formula, system, theory, remark, result
Ta substituting for Cu at the coincidence interface of Al-terminated θ-CuAl2(001) with O-terminated α-quartz SiO2(0001), "most stable site, one solute atom per 1.08 nm², matched at 3:5 surface cells, rotated by 15°, SiO2 strained by 3.5% and -0.4%", DFT-r2SCAN, "an idealized interface, with no sites tried inside the SiO2; the partner has distorted", shortest Ta-Al distance from the solute 2.65 Å; shortest Ta-Cu distance from the solute 2.77 Å; shortest Ta-O distance from the solute 3.45 Å; Voronoi volume of the Ta solute 17.9 Å³
tantalum atom replacing rhodium at the Σ3 [1-10](111) symmetric tilt grain boundary in RhAl of CsCl type, "most stable site, one solute atom per 0.61 nm²", DFT-r2SCAN, -, shortest Ta-Al distance from the solute 2.76 Å; shortest Ta-Rh distance from the solute 3.11 Å; Hirshfeld magnetic moment of the Ta solute 0.00 μB; Voronoi volume of the Ta solute 17.0 Å³